DFT results

crystal & symmetry & system & theory & remark & ΔE_sub [eV] \\
\hline
orthorhombic Ag2InSr5 & #69 & barium-on-strontium substitution (9-fold site), on 1 of 20 sublattice sites & HSE & - & 0.08 \\
BaPdGa6 & P4/mmm & Cu substituting for Pd, 1 in 4 & GGA-PBEsol & - & 1.13 \\
BaOsF6 & R-3m & Y substituting for Ba, 1 in 4 & r²SCAN+rVV10 & - & 0.62 \\
Sr3CaIrO6 & R-3c & Cl substituting for O, 1 in 24 & MACE-MPA-0 (machine-learned potential) & - & 1.79 \\
monoclinic AgAuO4Sr2 & #12 & sodium-on-strontium substitution, on 1 of 6 sublattice sites & MACE-MPA-0 (machine-learned potential) & - & 3.21 \\
ZrTi2Te6 & P-31m & Ta substituting for Ti, 1 in 6 & HSE & doubtful: it includes the strain energy of another functional's geometry & 1.32 \\
monoclinic C7GeSi6Sn2 & #8 & nitrogen-on-carbon substitution (site 2 of 7), on 1 of 14 sublattice sites & rev-vdW-DF2 & doubtful: it includes the strain energy of another functional's geometry & -0.33 \\
tetragonal MoSbTi2 & #123 & tantalum-on-titanium substitution, on 1 of 16 sublattice sites & HSE & - & 0.53 \\